Task: estimate the r2SCAN result for intermetallic Zn11InGa (space group C2/m).
Answer: real dielectric function ε_1(633 nm) -40 and imaginary part of the dielectric function at 633 nm 28

Q: What does r2SCAN give for BaLaAg2 (space group P4/mmm)?
A: The real dielectric function ε_1(633 nm) is -0.09 and the imaginary part of the dielectric function at 633 nm is 11.